DFT results

Within PET-MAD-S 1.6 (machine-learned potential), Ge₆S₂SeTe₃ (C2/m) is found to have a mean atomic volume of 23.7 Å³ per atom. Within Stillinger-Weber (force field), Cd₃TeS₂ (C2) (remark: doubtful) is found to have a mean atomic volume of 26.6 Å³ per atom. Co₃NiSi₈ (Pm-3m) (+1.5% biaxial strain in the (110) plane) was studied in optB88-vdW, where its mean atomic volume equals 13.2 Å³ per atom. Within optB86b-vdW, Ni₃Ga₂Al (P4/mmm) is found to have a mean atomic volume of 12.0 Å³ per atom.